At the HSE06 level, the (110) surface of Sc4GeTe4 (C2/m) (15.1 Å film) shows a CBM depth below vacuum of 4.17 eV. According to HSEsol, Sr2Sn(001) surface (Pnma, No. 62) (5.0-Å-thick slab) has a CBM depth below vacuum of 1.81 eV. At the r²SCAN+rVV10 level, CsVSe2(001) surface (C2/c, No. 15) (10.6-Å-thick slab) shows a CBM depth below vacuum of 3.95 eV. According to HSE06, AgSbS2(100) surface (Pnma, No. 62) (15.4-Å-thick slab) has a CBM depth below vacuum of 4.55 eV. According to PBEsol, MgTl2Cl4(100) surface (C2/m, No. 12) (11.6-Å-thick slab) has a CBM depth below vacuum of 3.09 eV. According to HISS+SOC, Sr2CdPAs(110) surface (Cmc21, No. 36) (12.6-Å-thick slab) has a CBM depth below vacuum of 1.88 eV. At the r2SCAN level, Na3SbCo2O6(010) surface (C2/m, No. 12) (13.6-Å-thick slab) shows a CBM depth below vacuum of 2.55 eV. According to optPBE-vdW, KOsF6(11-20) surface (R-3, No. 148) (7.5-Å-thick slab) has a CBM depth below vacuum of 6.26 eV. According to HSE12s, Na2PdH6(111) surface (Fm-3m, No. 225) (16.7-Å-thick slab) has a CBM depth below vacuum of 2.33 eV. According to vdW-DF, a slab model of the (100) surface of Mg2TaN3 (film thickness ca. 10 Å, Miller–Bravais indices {11-20} in the hexagonal parent, Cd substitution at the outermost Mg positions) has a CBM depth below vacuum of 3.34 eV. At the r2SCAN level, Tl3In2I5(110) surface (C2/m, No. 12) (9.2-Å-thick slab) shows a CBM depth below vacuum of 2.88 eV. According to rVV10, an isolated sheet of ordered HfSe1.5Te0.5 (Pm, No. 6) (2-layer) has a CBM depth below vacuum of 5.04 eV. At the rVV10 level, an isolated sheet of WReS4 (P-1, No. 2) (2-layer) shows a CBM depth below vacuum of 5.75 eV. At the r²SCAN+D3(BJ) level, a sheet of Hf5Se6Te4 (Cm) (2 layers) shows a CBM depth below vacuum of 4.89 eV. According to PBEsol, the point defect Pt_Se^0 (site 3 of 4) in a sheet of Hf2PtSe4Te2 (cell size N_atoms = 27) (remark: doubtful) has a CBM depth below vacuum of 4.85 eV. According to HSE06, MoSn2O6(001) surface (P42/mnm, No. 136) (9.7-Å-thick slab) (remark: doubtful: this k-mesh is coarse for a metal) has a CBM depth below vacuum of 4.03 eV. According to LDA, a (0001) film of LaBr3 (about 11 Å thick, with Cl for the outermost Br) has a CBM depth below vacuum of 3.16 eV. According to PBEsol, CsLiCdTe2(100) surface (I-4m2, No. 119) (11.5-Å-thick slab) has a CBM depth below vacuum of 3.00 eV. According to r2SCAN, RbVCl6(010) surface (C2/m, No. 12) (17.2-Å-thick slab) has a CBM depth below vacuum of 6.45 eV. According to SCAN+rVV10, KPbF2Br(110) surface (Cmcm, No. 63) (10.8-Å-thick slab) has a CBM depth below vacuum of 1.40 eV. At the rev-vdW-DF2 level, the point defect Te_Br (next to 3 Pb) in a sheet of CaPb2Br6 (substituted fraction x = 1/18) (remark: doubtful) shows a CBM depth below vacuum of 6.39 eV. At the r2SCAN level, AgCd2AlS4(100) surface (I-42m, No. 121) (8.6-Å-thick slab) shows a CBM depth below vacuum of 4.73 eV. According to r2SCAN, KCN(010) surface (Cc, No. 9) (6.5-Å-thick slab) has a CBM depth below vacuum of 0.64 eV. According to rev-vdW-DF2, the (101) surface of Rb2PdBr4Cl2 (I4/mmm) (17.6 Å film) has a CBM depth below vacuum of 5.46 eV. According to HSE06, a sheet of Mg2MnI6 has a CBM depth below vacuum of 2.86 eV. According to HISS, an isolated sheet of GaSF (R3m, No. 160) (2-layer) (remark: doubtful) has a CBM depth below vacuum of 2.86 eV. At the r2SCAN level, Cs2NaVO4(010) surface (P21/m, No. 11) (12.3-Å-thick slab) shows a CBM depth below vacuum of 1.20 eV. According to PBEsol, Sc5GaN6(010) surface (C2/m, No. 12) (9.4-Å-thick slab) has a CBM depth below vacuum of 2.75 eV. According to HSE06, CdHg4SSe4(100) surface (I-4m2, No. 119) (8.6-Å-thick slab) has a CBM depth below vacuum of 4.49 eV. At the r2SCAN level, BeHgS2(110) surface (I-42d, No. 122) (5.8-Å-thick slab) shows a CBM depth below vacuum of 3.92 eV. According to HSE06, Gd2Ge2O7(110) surface (C2/m, No. 12) (11.1-Å-thick slab) has a CBM depth below vacuum of 2.19 eV. At the r2SCAN level, Mg2CdS2Se(010) surface (Cmc21, No. 36) (10.7-Å-thick slab) shows a CBM depth below vacuum of 3.49 eV.